DFT results

* Ba2Te3 (I41md), (110) surface, 9.4 Å film: rSCAN VBM depth below vacuum 4.61 eV
* HfSi4C5 (I-4, tetragonal), neutral V_C defect (next to 4 Si), 40-atom supercell, referenced to the pure elements: DFT-PBEsol formation energy 3.45 eV
* NaAgCl2 (P4/mmm, tetragonal): DFT-PBE average electron effective mass 0.31 m0
* LiAg3Pd2H4 (Amm2): DFT (r2SCAN) density of states within about 0.4 eV of the Fermi energy 0.116 states/eV per atom
* hafnium(IV) oxide (HfO2), (100)-oriented film, film thickness ~8 Å: HSE06@PBE CBM depth below vacuum 2.52 eV
* Ti2Pt2GeSi (R3m), neutral Si vacancy, 24-atom cell: DFT-PBEsol average outward breathing displacement of the defect's nearest neighbours 0.067 angstrom, largest displacement magnitude among host-lattice atoms 0.075 angstrom
* In2AlPAs2 (Cm): DFT (LDA) a 13.60 angstrom, unit cell dimension b 4.119 angstrom, c 5.812 angstrom, crystal density 4.928 g/cm3, average distance from each atom to its closest neighbor 2.438 angstrom, β (conventional cell) 115.1 degrees
* Co4SiGe3 (Cm, monoclinic): DFT-PBEsol a 11.51 angstrom, unit cell dimension b 3.643 angstrom, c 4.852 angstrom, crystal density 7.969 g/cm3, average distance from each atom to its closest neighbor 2.337 angstrom, β (conventional cell) 99.42 degrees
* Al2SbAs (P4mm, tetragonal), free-standing 2D crystal, 3 ML: PBE+D3(BJ) energy of cleavage 0.46 J/m^2
* Cd2SSe (R3m), Sb substituting for Se, 25% Sb: DFT-PBEsol a 4.190 angstrom, c 21.18 angstrom, average nearest-neighbor distance at the 4-coordinate dopant site 2.703 angstrom, relative change in volume per atom 2.205 %
* gallium sesquiselenide (Ga2Se3), (010)-oriented film, thickness ≈ 12 Å, S substituted for the outermost Se: PBE0@PBE calculated E_g^dir 2.856 eV
* Ga5AlSb6 (P1, triclinic), Si_Ga defect (site 5 of 5), 1 of 10 replaced: DFT-PBE substitution energy 1.03 eV